Computed values

Within r2SCAN meta-GGA, P on the Ti site at the (113) twin boundary in C54 TiSi2 (substitutional on the Ti sublattice, 0.2 Å from the grain-boundary plane, coverage 1 atom per 0.72 nm², cell with a shortest and c longest) (remark: not checked against measurements; the solute relaxes over 1 Å off that site) is found to have a segregation energy E_seg (zero: solute substituting in bulk TiSi2, negative: bound) of -2.46 eV.